Computed values

Ba₂ScUO₆ (barium scandium uranium oxide) (Fm-3m, No. 225); r2SCAN+U; density: 7.03 g/cm³; energy above competing phases: -78 meV/atom
Fe₁₁O₁₆ (iron oxide) (P1, No. 1); r2SCAN+U; density: 4.77 g/cm³; energy above competing phases: 90 meV/atom
BaReIr₅P₂ (barium rhenium iridium phosphide) (I4/mmm, No. 139), spin polarization neglected; r²SCAN; density: 14.32 g/cm³; cohesive energy: 6.39 eV/atom; states at Fermi level: 0.476 per eV per atom
La-Cd-Al compound La₂CdAl₃ (P6/mmm, No. 191); r²SCAN; density: 5.13 g/cm³; energy above competing phases: 46 meV/atom; cohesive energy: 3.75 eV/atom; states at Fermi level: 0.61 per eV per atom